Compound, Symmetry, System, Method, Remark, Result, expt.
hexagonal BaCuGe, P-6m2, -, LDA, -, density of states within about 0.2 eV of the Fermi energy 0.816 states/eV per atom; mean Fermi velocity ⟨vF⟩ 3.534 10⁵ m/s, -
NiAs-type PV, -, NiAs-type input structure, HSE06, -, calculated Eg 0.00 eV, -
trigonal S6SnTiZr, P3m1, under uniaxial strain of +1% in the [11-20] direction, r²SCAN+D3(BJ), -, unit cell dimension a 3.592 angstrom; lattice parameter c 17.43 angstrom; ρ 3.814 g/cm^3; average nearest-neighbor distance 2.514 angstrom; minimum first-shell distance around Zr 2.543 angstrom; maximum distance from Zr to its first-shell neighbors 2.551 angstrom, -
tetragonal CoLaSi, P4/nmm, using the YCoSi cell parameters, SevenNet-0 (machine-learned potential), -, lowest optical phonon frequency at Γ (imaginary shown as negative) 48.07 1/cm, -
rhombohedral BaI6K2Sn, R3, -, MACE-MPA-0 (machine-learned potential), -, isotropic shear modulus μ (Hill approximation) 4.18 GPa; VRH-averaged elastic modulus E 11.38 GPa; C11 19.94 GPa; C12 11.02 GPa; C13 11.60 GPa; C33 15.27 GPa, -
rhombohedral Cd3Hg2Te5, R3m, -, Stillinger-Weber (force field), -, isotropic shear modulus μ (Hill approximation) 17.61 GPa; VRH-averaged elastic modulus E 46.42 GPa; C11 68.17 GPa; C12 30.87 GPa; C13 28.47 GPa; C33 70.43 GPa, -
rhombohedral N2Y3, R-3m, -, LDA, -, average volume per atom 17.6 Å³/atom, -
PtAl4Si, P4/mmm, -, r2SCAN, -, density of states within about 0.2 eV of the Fermi energy 0.244 states/eV per atom; direction-averaged Drude plasma frequency 4.635 eV; basal-plane Drude plasma energy ħω_p 4.713 eV; free-carrier plasma energy in the c direction 4.476 eV; direction-averaged ρλ 19.36 10⁻¹⁶ Ω m²; product of resistivity and electron mean free path in the ab plane 18.94 10⁻¹⁶ Ω m², -
cubic Al3Co4Si4, I-43m, -, r2SCAN, -, ΔEf -0.05 eV/atom, -
orthorhombic FeTi3, Immm, -, MACE-MPA-0 (machine-learned potential), -, isotropic shear modulus μ (Hill approximation) 58.39 GPa; VRH-averaged elastic modulus E 155.5 GPa; ν (Hill average) 0.332; aggregate compressional wave velocity VP 6.439 km s⁻¹; polycrystalline shear wave velocity 3.231 km s⁻¹; θD from elastic constants 439.4 K, -
Na3VO4, P-43m, -, vdW-DF, doubtful, average electron effective mass 3.21 m0, -
cubic Eu2FeH6, Fm-3m, +1% isotropic strain within the (001) plane, LC-ωPBE, -, largest atomic spin magnetic moment 6.861 μ_B; elastic strain energy 0.919 meV atom⁻¹; direction-averaged in-plane stress σip (positive for tension) 1.388 GPa, -
monoclinic Ge4MoNb, C2/m, -, PBEsol, without LO-TO splitting, ω_max(Γ) 253 1/cm, -
orthorhombic IrNb, Cmmm, -, MACE-MPA-0 (machine-learned potential), -, ΔEf -0.47 eV/atom, -
tetragonal MgSn2Y, I4/mmm, -, HSE06, -, average volume per atom 24.5 Å³/atom, -
cubic Br6Rb2S, Fm-3m, -, r2SCAN, without LO-TO splitting, ω_max(Γ) 299 1/cm, -
orthorhombic NbNiSi3Zr, Amm2, -, PBEsol, -, ΔEf -0.57 eV/atom, -
monoclinic SeTe5Zn6, Cm, -, HSE06, -, frequency of the highest optical mode at Γ in the computed cell 204.1 1/cm, -
cubic Ag3S4Ti, P-43m, using the TiAg3Se4 cell parameters, SCAN, -, density of states within about 0.2 eV of the Fermi energy 0.609 states/eV per atom, -
cubic O8Sr6Zr, Fm-3m, -, SOGGA, doubtful: it includes the strain energy of another functional's geometry, ΔEf -2.93 eV/atom, -
kesterite Cu2Se4SnZn, I-4, at p = 4.5 GPa, HISS+SOC, -, calculated lowest direct bandgap 1.239 eV, "Cu2Se4SnZn (kesterite, I-4) at ambient pressure: band gap = 1.05 eV (direct, at zone centre, diffuse reflectance and transmission)"
wurtzite MgTe, -, +1.5% isotropic strain within the (0001) plane, PBEsol, -, elastic strain energy 2.683 meV atom⁻¹; direction-averaged in-plane stress σip (positive for tension) 0.846 GPa, -
monoclinic SSeSi, C2/m, -3% isotropic strain within the (001) plane, r²SCAN+D3(BJ), -, lowest optical phonon frequency at Γ (imaginary shown as negative) 64.40 1/cm, -
tetragonal Au4Hf, I4/m, -, r2SCAN, -, ρ 18.01 g/cm^3; average nearest-neighbor distance 2.855 angstrom; unit cell dimension a 6.656 angstrom; lattice parameter c 4.024 angstrom; average nearest-neighbor distance at the 12-coordinate Hf site 2.917 angstrom, -
monoclinic Br4I2K2Te, C2/m, -, LDA, -, calculated lowest direct bandgap 2.014 eV, -
monoclinic HfSe3, P21/m, -0.5% isotropic strain within the (001) plane, rVV10, -, lowest optical phonon frequency at Γ (imaginary shown as negative) 42.25 1/cm, -
monoclinic Cl2GaI, C2/m, at p = 4.5 GPa, r²SCAN+D3(BJ), -, lowest optical phonon frequency at Γ (imaginary shown as negative) 10.85 1/cm, -
rhombohedral AgCl6Ta, R-3, -, HSE06, -, calculated lowest direct bandgap 3.348 eV, -
orthorhombic C3HfTiW, Imm2, -, r²SCAN+SOC, -, calculated Eg 0.00 eV, -
LuNa2GaS4, I-4, on the lattice of LuAg2GaS4, HSE06, -, lowest optical phonon frequency at Γ (imaginary shown as negative) 50.04 1/cm, -
rhombohedral GaInO6SnSr, R3, using the SrAlInSnO6 cell parameters, HSE06, -, calculated lowest direct bandgap 3.722 eV, -
Mg2V2O7, C2/m, "-1.5% biaxial strain in the (100) plane, other dimensions held", HSE06, -, calculated Eg 4.09 eV, -